Computed values

1. Sb1 Se3 Sr1 (P2₁2₁2₁): r2SCAN+rVV10 shifted to the HSE06 gap refractive index along the a axis at 589 nm 4.45, index of refraction for b-polarized light (589 nm) 3.31, index of refraction for c-polarized light (589 nm) 5.44
2. O5 Pd2 Y2 (P4₂/m): r2SCAN shifted to the HSE06 gap ordinary refractive index at 589 nm 2.44, index of refraction for c-polarized light (589 nm) 2.69
3. Bi2 Se6 Tb1 Tl3 (C2/m): r2SCAN+rVV10 shifted to the HSE06 gap index of refraction for b-polarized light (589 nm) 4.48, refractive index at 589 nm nearly normal to the bc plane 4.50, principal refractive index at 589 nm (axis inclined 3° to c) 4.70
4. Hf2 K3 Na1 Se6 (C2/m): r2SCAN+rVV10 shifted to the HSE06 gap n(589 nm, E ⊥ ab) 2.49, index of refraction for b-polarized light (589 nm) 2.71, refractive index along the a axis at 589 nm 2.74
5. Mn1 Ni1 O8 P2 (P2₁/m): r2SCAN+U shifted to the HSE06 gap principal refractive index at 589 nm (axis inclined 5° to c) 2.35, refractive index at 589 nm nearly normal to the bc plane 2.56, index of refraction for b-polarized light (589 nm) 2.74
6. PbSbO2At (Cmcm): r2SCAN shifted to the HSE06 gap refractive index along the a axis at 589 nm 2.83, index of refraction for b-polarized light (589 nm) 2.69, index of refraction for c-polarized light (589 nm) 2.91
7. F1 I1 K1 (I4/mmm): r2SCAN+rVV10 shifted to the HSE06 gap ordinary refractive index at 589 nm 1.68, index of refraction for c-polarized light (589 nm) 2.41
8. Ba2 Lu2 O5 (P4/mmm): r2SCAN shifted to the HSE06 gap ordinary refractive index at 589 nm 1.98, index of refraction for c-polarized light (589 nm) 2.05
9. As1 F1 O3 Rb2 (Pnma): r2SCAN shifted to the HSE06 gap refractive index along the a axis at 589 nm 1.53, index of refraction for b-polarized light (589 nm) 1.58, index of refraction for c-polarized light (589 nm) 1.58
10. Cl6 Li1 Rh1 Tl2 (P3̄m1): r2SCAN+rVV10 shifted to the HSE06 gap ordinary refractive index at 589 nm 2.14, index of refraction for c-polarized light (589 nm) 2.11
11. NaAg2SeCl8 (P2/m): r2SCAN+rVV10 shifted to the HSE06 gap principal refractive index at 589 nm (axis inclined 47° to c) 1.90, index of refraction for b-polarized light (589 nm) 2.22, refractive index at 589 nm in a direction 42° from the a axis 2.55
12. Ba2 Bi2 Ge1 (P2₁/c): r2SCAN shifted to the HSE06 gap with spin–orbit coupling refractive index at 589 nm in a direction 42° from the a axis 3.23, principal refractive index at 589 nm (axis inclined 26° to c) 3.47, index of refraction for b-polarized light (589 nm) 3.40
13. Ag2 Ba1 Se3 Sn1 Te1 (P1): r2SCAN+rVV10 shifted to the HSE06 gap refractive index at 589 nm for light polarized at 47° to b 2.94, refractive index at 589 nm in a direction 36° from the a axis 3.28, refractive index n for 589 nm light polarised almost normal to the a–b plane 3.35
14. Br3 Mn1 Na1 (R3̄): r2SCAN+U+rVV10 shifted to the HSE06 gap ordinary refractive index at 589 nm 1.88, index of refraction for c-polarized light (589 nm) 1.87
15. Na2 Np1 O4 Sr1 (P2/m): r2SCAN shifted to the HSE06 gap refractive index at 589 nm in a direction 38° from the a axis 1.76, principal refractive index at 589 nm (axis inclined 17° to c) 1.90, index of refraction for b-polarized light (589 nm) 1.91
16. Br6 Rb1 Th1 Tl1 (P3̄1c): r2SCAN+rVV10 shifted to the HSE06 gap ordinary refractive index at 589 nm 1.89, index of refraction for c-polarized light (589 nm) 1.85
17. Cs1 Cu2 F7 (C2/c): r2SCAN shifted to the HSE06 gap n(589 nm, E ⊥ ab) 1.63, index of refraction for b-polarized light (589 nm) 1.80, refractive index along the a axis at 589 nm 1.83
18. Ca1 Cl6 K1 Nd1 (P3̄1c): r2SCAN+rVV10 shifted to the HSE06 gap ordinary refractive index at 589 nm 1.68, index of refraction for c-polarized light (589 nm) 1.65
19. Br1 O1 Pa1 S1 (R3m): r2SCAN+rVV10 shifted to the HSE06 gap ordinary refractive index at 589 nm 2.94, index of refraction for c-polarized light (589 nm) 2.62
20. Al1 O5 Sc1 Sr2 (Ima2): r2SCAN shifted to the HSE06 gap refractive index along the a axis at 589 nm 1.81, index of refraction for b-polarized light (589 nm) 1.87, index of refraction for c-polarized light (589 nm) 1.86
21. Ag3 F6 Rh1 (Fmmm): r2SCAN shifted to the HSE06 gap refractive index along the a axis at 589 nm 1.81, index of refraction for b-polarized light (589 nm) 1.97, index of refraction for c-polarized light (589 nm) 1.80
22. La2 Ni1 O4 (I4/mmm): r2SCAN+U shifted to the HSE06 gap ordinary refractive index at 589 nm 2.18, index of refraction for c-polarized light (589 nm) 2.27
23. As2 Cs4 K1 Rb1 (P6̄m2): r2SCAN+rVV10 shifted to the HSE06 gap ordinary refractive index at 589 nm 2.10, index of refraction for c-polarized light (589 nm) 2.45
24. Br5 F1 Rb2 U1 (Cm): r2SCAN+U shifted to the HSE06 gap refractive index at 589 nm nearly normal to the bc plane 1.72, index of refraction for b-polarized light (589 nm) 1.74, principal refractive index at 589 nm (axis inclined 5° to c) 1.74
25. PdC₁₀N₂H₁₀Cl₂ (P1̄): r2SCAN+rVV10 shifted to the HSE06 gap refractive index at 589 nm for light polarized at 39° to b 1.68, principal refractive index at 589 nm (axis inclined 38° to c) 1.97, refractive index at 589 nm in a direction 52° from the a axis 2.00
26. Cl6 Sr1 Tl1 Y1 (P3̄1c): r2SCAN shifted to the HSE06 gap with spin–orbit coupling ordinary refractive index at 589 nm 1.78, index of refraction for c-polarized light (589 nm) 1.76
27. Ba2 Hf1 O6 Ti1 (P4mm): r2SCAN shifted to the HSE06 gap ordinary refractive index at 589 nm 2.16, index of refraction for c-polarized light (589 nm) 2.13
28. Cu3 S2 Tl1 (C2/m): r2SCAN shifted to the HSE06 gap index of refraction for b-polarized light (589 nm) 3.70, refractive index at 589 nm in a direction 20° from the a axis 3.77, principal refractive index at 589 nm (axis inclined 41° to c) 3.89
29. C₂₁H₁₅BrN₂S (P1̄): r2SCAN+rVV10 shifted to the HSE06 gap refractive index at 589 nm in a direction 20° from the a axis 1.77, refractive index at 589 nm for light polarized at 23° to b 1.99, principal refractive index at 589 nm (axis inclined 27° to c) 2.45
30. Cs1 O8 Pt1 S2 (P1̄): r2SCAN shifted to the HSE06 gap refractive index at 589 nm in a direction 54° from the a axis 1.99, refractive index at 589 nm in a direction 36° from the a axis 2.56, principal refractive index at 589 nm (axis inclined 14° to c) 2.41
31. Bi1 Fe2 O6 Sc1 (R3): r2SCAN+U shifted to the HSE06 gap ordinary refractive index at 589 nm 2.52, index of refraction for c-polarized light (589 nm) 2.43
32. Br6 Li3 Y1 (C2): r2SCAN+rVV10 shifted to the HSE06 gap refractive index n for 589 nm light polarised almost normal to the a–b plane 1.87, refractive index at 589 nm in a direction 3° from the a axis 1.88, index of refraction for b-polarized light (589 nm) 1.89